First-principles data

GaInTe5 (Cmc2_1, #36) by LDA (remark: doubtful) -> reciprocal of the direction-averaged inverse hole effective mass 0.731 m0
TaLi2NaO4 (C2/m, #12) by PBEsol -> me* 1.03 m0
AlInCu2Se4 (I-4, #82), +1.5% (001) biaxial strain, out-of-plane dimension fixed by PBEsol -> lowest optical-branch frequency at the BZ center (negative for an imaginary mode) 60.32 cm⁻¹
CaS3 (calcium trisulfide) (Aea2, #41), -2.25% equibiaxial strain in (001) by r²SCAN -> lowest optical-branch frequency at the BZ center (negative for an imaginary mode) 42.99 cm⁻¹
TlCsO2 (R3m, #160) by PBEsol (remark: doubtful) -> average high-frequency dielectric constant 5.614, average lattice thermal conductivity at 300 K 3.490 W m-1 K-1, lattice thermal conductivity perpendicular to the c axis at 300 K 4.022 W m-1 K-1, κL,c(300 K) 2.426 W m-1 K-1, average lattice thermal conductivity of the isotopically pure crystal at 300 K 3.491 W m-1 K-1, long-wavelength refractive index n∞ averaged over polarisation directions 2.369
Sn3Si5 (R3m, #160), at 2 GPa by MACE-MPA-0 (machine-learned potential) (remark: without LO-TO splitting) -> maximum zone-center phonon frequency (no LO-TO splitting) 415 cm⁻¹
ottemannite (Sn2S3) (Pnma), +1.5% uniaxial strain along [010], other dimensions held by HSE06 (remark: without LO-TO splitting) -> maximum zone-center phonon frequency (no LO-TO splitting) 325 cm⁻¹
Ti2Pt2GePb (R3m, #160) by HSE06 -> theoretical VBM–CBM gap 1.12 eV
body-centered cubic vanadium by r²SCAN -> DOS near EF (about ±0.4 eV) 1.619 states/eV per atom
Li3POSe3 (Cm, #8) by r²SCAN -> lowest optical-branch frequency at the BZ center (negative for an imaginary mode) 67.74 cm⁻¹
WSiGe (P3_212, #153) by BEEF-vdW -> bulk modulus 193 GPa
V2Se3 (R-3c, #167) by r²SCAN (remark: not the ground state; doubtful) -> lowest optical-branch frequency at the BZ center (negative for an imaginary mode) 90.41 cm⁻¹
NbTaGe2Si2 (C2/m, #12) by PBEsol -> polycrystalline longitudinal sound velocity 6.425 km/s, isotropic aggregate VS 3.996 km/s, Debye temperature (elastic) 529.7 K
FrRbSe2S2 (C2/m) by HSE12s -> DOS near EF (about ±0.4 eV) 0.296 states/eV per atom
Au3O (P-31m, #162) by HSEsol -> DOS near EF (about ±0.2 eV) 0.163 states/eV per atom
VLaNaO4 (P4/nmm, #129), uniaxial strain ε = -1.5% along [001] by SevenNet-0 (machine-learned potential) (remark: not the ground state) -> average volume per atom 13.3 Å3/atom
WNiP2 (P6_3/mmc, #194) by HSE06 -> average volume per atom 13.2 Å3/atom
B1 magnesium selenide, uniaxial strain ε = +1.2% along [001] by HSE06+BSE -> n(589 nm) with excitonic effects 2.794; vs lab value: unstrained MgSe (rock salt, Fm-3m): refractive index 2.44 (at 589 nm)
Ge2Bi2S5 (P-3m1, #164) by r²SCAN -> me* 0.23 m0
PdNi2Al (P4/mmm) by HSE03 -> DOS near EF (about ±0.2 eV) 0.255 states/eV per atom, spin polarisation of the electronic states near the Fermi level 4.74 %, largest atomic spin magnetic moment 0.771 μB
HfTa2Nb3C6 (P4mm) by LDA (remark: doubtful: it includes the strain energy of another functional's geometry) -> heat of formation -0.70 eV/atom
TiHfB4 (P6/mmm, #191) by r²SCAN -> average volume per atom 9.2 Å3/atom
VRb2Cl3F (Immm, #71) by PBEsol+U (remark: not the ground state) -> magnetization M 0.43 μB per atom
HfCoGe2 (P4/nmm), +3% biaxial strain in the (110) plane by LDA -> DOS near EF (about ±0.2 eV) 0.541 states/eV per atom